Computed values

## Nb<sub>13</sub>Ta<sub>3</sub> (Amm2, No. 38)
DFT-r2SCAN results
density: 10.08 g/cm3
energy relative to competing phases: 0 meV per atom
energy of cohesion: 6.72 eV atom⁻¹
D(E<sub>F</sub>): 1.35 per eV per atom

## chalcopyrite CuGaTe<sub>2</sub> (1 1 0) surface
DD-RSH-CAM, as a correction to r²SCAN+rVV10 results
depth of the valence band maximum below the vacuum level from DD-RSH-CAM: 5.30 eV
EA (DD-RSH-CAM): 3.38 eV

## CdHgSe<sub>2</sub> (1 1 0) surface (I-42d, No. 122)
band alignment in G0W0 (on r²SCAN's bands) results
E<sub>vac</sub> − E<sub>VBM</sub> at the G0W0 level: 6.35 eV
EA (G0W0): 5.79 eV

## kesterite-type Cu<sub>2</sub>MgSe<sub>4</sub>Sn
r²SCAN+rVV10 results
calculated band gap: 0.3 eV

## Co<sub>3</sub>In<sub>2</sub>O<sub>8</sub> (C2/m, No. 12)
r²SCAN+U results
largest atomic magnetic moment: 0.23 μ_B
magnetisation μ<sub>0M</sub>: 0.09 T
magnetic energy difference ΔE = E<sub>other</sub> − E<sub>FM</sub> (lowest-energy other order): 50 meV per magnetic atom

## Hf<sub>2</sub>NZn (Cmcm, No. 63)
DFT-r2SCAN results
volume per atom: 15 Å³ per atom

## CCo<sub>2</sub>W<sub>4</sub> (Fd-3m, No. 227)
DFT-r2SCAN results
magnetic moment: 0.3 Bohr magnetons per atom

## orthorhombic ZnGeN2 (Pna21)
DFT-r2SCAN results
E<sub>form</sub>: -0.3 eV atom⁻¹